{"compound": "FrCu₃S₂", "space_group": "#164", "method": "r2SCAN+rVV10", "K/μ": 2.24, "longitudinal elastic wave velocity (vl) [km/s]": 2.64, "shear-wave speed cs [km/s]": 1.40, "average sound velocity [km/s]": 1.56, "θD [K]": 155, "minimum lattice thermal conductivity [W/m-K]": 0.33}
{"compound": "PdCr(NH₃)₄O₄", "space_group": "#141", "method": "r2SCAN+rVV10", "K/μ": 3.78, "longitudinal elastic wave velocity (vl) [km/s]": 4.43, "shear-wave speed cs [km/s]": 1.96, "average sound velocity [km/s]": 2.21, "θD [K]": 316, "minimum lattice thermal conductivity [W/m-K]": 1.1}
{"compound": "CeCo4B4", "space_group": "P42/nmc", "method": "r2SCAN", "remark": "metallic, and in good metals electrons carry most of the heat", "K/μ": 2.18, "longitudinal elastic wave velocity (vl) [km/s]": 6.90, "shear-wave speed cs [km/s]": 3.68, "average sound velocity [km/s]": 4.11, "θD [K]": 570, "minimum lattice thermal conductivity [W/m-K]": 1.7}
{"compound": "Y₂TaPt₉", "space_group": "#123", "method": "r2SCAN", "remark": "metallic, and in good metals electrons carry most of the heat", "K/μ": 2.30, "longitudinal elastic wave velocity (vl) [km/s]": 4.35, "shear-wave speed cs [km/s]": 2.28, "average sound velocity [km/s]": 2.55, "θD [K]": 297, "minimum lattice thermal conductivity [W/m-K]": 0.76}